Computed values

| Crystal | Space group | System | Theory | ΔEf [eV] |
|---|---|---|---|---|
| La4Rh3 | I-43d | neutral Rh vacancy, 28-atom cell, Rh-rich | DFT (r2SCAN) | 1.23 |